Calculated properties

- (0001)-oriented 4H-SiC whose topmost Si atoms each carry one chemisorbed H, reaction Si-H* + SiMe3(NMe2) → Si-SiMe3* + HNMe2 (SiMe3(NMe2) = (dimethylamino)trimethylsilane), lateral cell area: 0.98 nm²: r2SCAN+rVV10 (remark: on the hexagonally stacked one of this polytype's two terraces) length of the new Si-Si bond in the product 2.49 Å
- Si(110) surface with H termination, reaction SiCl4(g) + H* → SiCl3* + HCl(g) (exchange with a surface group; the two bonds swap partners) at a surface Si atom, 1.25 nm² slab cell: r2SCAN+rVV10 length of the new Si-Si bond in the product 2.36 Å
- strained Si0.5Ge0.5(001)-(2×1):H, lattice-matched in plane to Si (strain −2.0%), reaction SiH4(g) + H* → SiH3* + H2(g) (exchange with a surface group; the molecule's Si atom gives one of its own H atoms to the leaving group, and takes the surface's) at a surface Si atom, 2.36 nm² slab cell: r2SCAN+rVV10 (remark: one random arrangement of the alloy) length of the new Si-Si bond in the product 2.33 Å, length of the new Si-H bond in the product 1.49 Å